{"compound": "ZnTe", "space_group": "F-43m", "system": "(110) surface", "method": "r2SCAN+rVV10", "surface energy [J/m²]": 0.4, "lab value": "surface energy = 0.56 J/m² ((110) face, fracture energy, fracture experiments)"}
{"compound": "AlVO3", "space_group": "R-3, #148", "system": "(0001) surface", "method": "DFT-r2SCAN", "surface energy [J/m²]": 1.9}
{"compound": "Ba3Ca4H12BrCl", "space_group": "P-6", "system": "(11-21) surface", "method": "DFT-r2SCAN", "surface energy [J/m²]": 0.5}
{"compound": "Sc4Cu7Be", "space_group": "P-3m1, #164", "system": "(0001) surface", "method": "DFT-r2SCAN", "surface energy [J/m²]": 1.6}
{"compound": "chalcopyrite InAlAs2", "space_group": "I-42d", "system": "(211) surface", "method": "DFT-r2SCAN", "surface energy [J/m²]": 0.9}
{"compound": "Sc3NiPt2", "space_group": "P-3m1", "system": "(01-14) surface, no spin", "method": "DFT-r2SCAN", "surface energy [J/m²]": 1.5}
{"compound": "TbMoSi", "space_group": "Pmmn", "system": "(001) surface", "method": "DFT-PBEsol", "surface energy [J/m²]": 1.0}
{"compound": "SrGa2S4", "space_group": "Fddd, #70", "system": "(211) surface", "method": "DFT-r2SCAN", "surface energy [J/m²]": 0.5}